Calculated properties

Crystal  System  Method  Remark  Initial-state O 1s core-level binding energy shift relative to the O average in the defect-free film [eV]  Initial-state O 1s core-level binding energy shift relative to the same atom in the defect-free structure [eV]
a-InGaZnO (In:Ga:Zn = 1:3:6)  O atom (bonded to 1 In and 3 Zn; 3.09 Å from the defect) at an O vacancy holding one H (charge +1; as H on metal; the missing O was bonded to 1 Ga and 3 Zn; nearest metals Zn at 1.7 Å, Zn at 1.9 Å, Zn at 2.2 Å, Ga at 2.9 Å and Zn at 2.9 Å)  r²SCAN  not checked against measurements; a learned potential made the glass; without the cell's charged background, about 0.2 eV higher per unit of positive charge; with the core hole its sign may differ  -0.10  -0.29